First-principles data

With r2SCAN+rVV10, we obtain for Rb2Cd2Si2O7 (No. 162) a magnetization M of 0.00 μ_B/atom. Calculations on Ge2Se3 (No. 62) with TASK yield a computed difference between the minimum direct gap and the fundamental gap with the TASK functional of 0.18 eV. With linear response in r2SCAN, we obtain for LiAg3 (No. 139) a dimensionless e-ph coupling constant of 0.21. Calculations on the (100) surface of Ta4FeGa (P4/mcc) with r2SCAN yield an E_vac − E_F of 4.22 eV.